1. Al₃Ca₈ (010) (space group P1̄, triclinic), Al-terminated, with 2 Ca beneath and, on the other side, Ca-terminated, with Ca₂Al beneath: r2SCAN mean surface energy 0.69 J/m², mean tensile surface stress averaged over directions 0.3 N/m
2. Mn₂EuAs₂ (101̄1) (space group P3̄m1, trigonal), Mn-terminated, with As beneath: r2SCAN mean surface energy 0.64 J/m², mean tensile surface stress averaged over directions 0.0 N/m
3. SnSe5 (space group C2/m), (001) surface, ending in Se over Se and Se and, on the other side, ending in Se over Sn: r²SCAN+rVV10 mean surface energy 0.27 J/m², filled surface states above valence top 0.41 eV, mean tensile surface stress averaged over directions -1.4 N/m
4. PtPd₂Co (101) (space group P4mm, tetragonal), Co-terminated, with Pt beneath and, on the other side, Pd-terminated, with Pd and Pt beneath: r2SCAN mean surface energy 1.82 J/m², mean tensile surface stress averaged over directions 1.6 N/m
5. STO (100) (space group P4mm, tetragonal), SrO-terminated, with TiO₂ beneath and, on the other side, TiO₂-terminated, with SrO beneath: r2SCAN mean surface energy 1.24 J/m², filled surface states above valence top 0.87 eV, empty surface states below conduction bottom 0.27 eV, mean tensile surface stress averaged over directions 1.9 N/m
6. In₈MgLa₂ (100) (space group P4/mmm, tetragonal), terminated by 5 In, with La₂MgIn₃ beneath and, on the other side, La₂MgIn₃-terminated, with 5 In beneath: r2SCAN mean surface energy 0.73 J/m², mean tensile surface stress averaged over directions 1.3 N/m
7. AlZr₄C₃ (101̄1) (space group P6₃/mmc, hexagonal), Zr-terminated, with C (out of ZrC), Al, Zr, Zr, Zr, C, C, ZrC, Zr, Al, C and Zr beneath and, on the other side, Al-terminated, with Zr, Zr, C, ZrC, Al, C, Zr, Zr, Zr (out of ZrC), Zr, C, C, C and ZrC beneath: r2SCAN mean surface energy 2.10 J/m², mean tensile surface stress averaged over directions 2.0 N/m
8. Cu2CdGeTe2Se2 (space group Fmm2), (010) surface, ending in CdGeSe2 over Te and, on the other side, ending in Te over 2 Cu: r²SCAN+rVV10 mean surface energy 0.53 J/m², mean tensile surface stress averaged over directions 1.0 N/m
9. Ti6AuGa (space group Pm-3), (110) surface, ending in 2 Ti over AuGa and, on the other side, ending in 2 Ti over 2 Ti and AuGa: r2SCAN mean surface energy 2.16 J/m², mean tensile surface stress averaged over directions 0.6 N/m
10. Al₂Cu₄Ca₃ (201̄) (space group C2/m, monoclinic), Ca-terminated, with Ca and Cu beneath and, on the other side, Ca-terminated, with Cu beneath: r2SCAN mean surface energy 0.84 J/m², mean tensile surface stress averaged over directions 0.6 N/m
11. Al₈Fe₄Ho (101) (space group I4/mmm, tetragonal), Al-terminated, with Fe₂Al₂ beneath and, on the other side, Al-terminated, with HoFe₂Al₂ beneath: r2SCAN mean surface energy 1.85 J/m², mean tensile surface stress averaged over directions 0.5 N/m
12. α-Al₈Cr₅ (101̄1), terminated by 2 Al, with 2 Al and Al beneath and, on the other side, Al-terminated, with Al and 2 Cr beneath: r2SCAN mean surface energy 1.36 J/m², mean tensile surface stress averaged over directions 1.8 N/m